monoclinic intermetallic AgCu4 in C2/m was studied in r2SCAN meta-GGA, where its formation energy equals 0.08 eV/atom. monoclinic TiPtSe4 (titanium platinum selenide) in C2/m was studied in SOGGA (remark: doubtful: it includes the strain energy of another functional's geometry), where its formation energy equals -0.72 eV/atom. monoclinic CoPdB2 (cobalt palladium boride) in P21/c was studied in DFT (PBEsol), where its formation energy equals -0.16 eV/atom. tetragonal intermetallic VPd5Au2 in I4/mmm was studied in r2SCAN meta-GGA (remark: doubtful: it includes the strain energy of another functional's geometry), where its formation energy equals -0.18 eV/atom. Within rev-vdW-DF2, BiSbP2Te6 in Cm is found to have a formation energy of 0.02 eV/atom. Within DFT (PBEsol), monoclinic Sc3AsSe in P21/m is found to have a formation energy of -1.25 eV/atom. rhombohedral ordered K0.5Na0.5TcCl6 in R-3m was studied in r2SCAN meta-GGA, where its formation energy equals -1.04 eV/atom. trigonal Ta2Nb2CN3 in P-3m1 was studied in SevenNet-0 (machine-learned potential), where its formation energy equals -0.85 eV/atom.